DFT (r2SCAN) run on Ga-Zn-O in the amorphous phase (Ga:Zn at. ratio 1:2), Ga atom (neighbours O at 1.85, 1.87 and 1.88 Å; H at 1.64 Å; nearest metal Zn at 2.96 Å; 1.64 Å from the defect) at an O vacancy holding one H (charge +1; as H on metal; the missing O was bonded to 1 Ga and 3 Zn; nearest metals Ga at 1.8 Å, Zn at 2.0 Å, Zn at 2.3 Å, Zn at 3.1 Å and Ga at 3.4 Å) (remark: not checked against measurements; a learned potential made the glass; includes a lasting rearrangement of the glass; without the cell's charged background, about 0.2 eV higher per unit of positive charge; with the core hole its sign may differ) finished: initial-state Ga 1s core-level shift (CLS) from the mean Ga binding energy in the defect-free film = 0.81 eV, initial-state chemical shift of the Ga 1s XPS binding energy from the same atom's defect-free value = 0.47 eV
DFT (r2SCAN) run on amorphous multicomponent oxide with In, Ga and Zn cations in a mole ratio of 1:4:1, Ga atom (bonded to 4 O; 3.09 Å from the defect) at interstitial H (charge -1; as H on metal; nearest metals Ga at 1.7 Å, Zn at 1.8 Å, Ga at 2.8 Å, Ga at 3.0 Å and Ga at 3.1 Å) (remark: not checked against measurements; a learned potential made the glass; usually not the lowest form at this charge; without the cell's charged background, about 0.2 eV higher per unit of positive charge; with the core hole its sign may differ) finished: initial-state Ga 1s core-level shift (CLS) from the mean Ga binding energy in the defect-free film = 0.26 eV, initial-state chemical shift of the Ga 1s XPS binding energy from the same atom's defect-free value = -0.02 eV
DFT (r2SCAN) run on amorphous multicomponent oxide with In, Ga and Zn cations in a mole ratio of 1:3:2, Ga atom (bonded to 4 O; 3.32 Å from the defect) at interstitial H (charge -1; as H on metal; nearest metals Ga at 1.8 Å, In at 1.9 Å, Ga at 3.1 Å, Ga at 3.3 Å and Ga at 3.3 Å) (remark: not checked against measurements; a learned potential made the glass; usually not the lowest form at this charge; includes a lasting rearrangement of the glass; without the cell's charged background, about 0.2 eV higher per unit of positive charge; with the core hole its sign may differ) finished: initial-state Ga 1s core-level shift (CLS) from the mean Ga binding energy in the defect-free film = 0.48 eV, initial-state chemical shift of the Ga 1s XPS binding energy from the same atom's defect-free value = -0.07 eV
DFT (r2SCAN) run on Ga-Zn-O in the amorphous phase (Ga:Zn at. ratio 1:1), Ga atom (bonded to 4 O; 3.47 Å from the defect) at an O vacancy holding two H (charge +2; as one H on metal and a hydroxyl; the missing O was bonded to 2 Ga and 1 Zn; nearest metals Ga at 1.9 Å, Ga at 1.9 Å, Ga at 3.5 Å, Zn at 3.8 Å and Ga at 3.8 Å) (remark: not checked against measurements; a learned potential made the glass; includes a lasting rearrangement of the glass; without the cell's charged background, about 0.2 eV higher per unit of positive charge; with the core hole its sign may differ) finished: initial-state Ga 1s core-level shift (CLS) from the mean Ga binding energy in the defect-free film = 0.05 eV, initial-state chemical shift of the Ga 1s XPS binding energy from the same atom's defect-free value = 0.20 eV